Fe7Al2 [P-3m1, No. 164] | DFT (PBEsol) | magnetic moment per atom: 1.54 μB per atom
LaV2CoIr [Cmcm, No. 63] | hybrid DFT (HSE06) | ΔEf: -0.18 eV atom⁻¹
Fe3As2 [P-3m1, No. 164], at the lattice parameters of Ru3As2 | SevenNet-0 (machine-learned potential) | min. optical phonon freq. at Γ (imag. as negative): -41.82 cm-1
Zn3MoO6 [R3, No. 146], (0001) plane strained biaxially by -2% | DFT (r2SCAN) | calculated E_gap: 2.06 eV
emplectite CuBiS2, [001] axis strained uniaxially by -2.4% | sX-LDA | calculated Eg^dir: 1.397 eV [measured: unstrained CuBiS2 (Pnma): band gap = 1.65 eV]
Ge2STe [Cm, No. 8], (001) plane strained biaxially by +1% | DFT (PBEsol) | lattice constant a: 7.201 Å | b-axis lattice constant: 4.021 Å | unit cell dimension c: 6.762 Å | theoretical density: 5.492 g cm⁻³ | mean distance to the closest neighbouring atom: 2.584 Å | d_min(Te–first shell): 2.791 Å
Ba2PdAuP2 [P-6m2, No. 187], at p = 6 GPa | DFT (r2SCAN) | average volume per atom: 23.3 Å³ per atom
HfZr2SiC4 [P3m1, No. 156], (11-20) plane strained biaxially by -0.75% | DD-r2SCANH | calculated E_gap: 1.35 eV